First-principles data

When an H atom (of a hydroxyl; nearest O at 0.988 and 1.79 Å; its O has Ga at 1.88 Å (which has 4 O), In at 2.18 Å (5 O)) at interstitial H (charge +1; as a hydroxyl; nearest metals Ga at 2.3 Å, In at 2.8 Å, In at 2.9 Å, In at 3.2 Å and In at 3.3 Å) in low-density a-InGaZnO4 (ρ = 5.53 g/cm³) is calculated with LAK on r²SCAN geometries (remark: such values missed their lab check, which had only other elements; a learned potential made the glass), the quadrupole coupling C_Q of ²H is 0.226 MHz and the field-gradient asymmetry η is 0.11.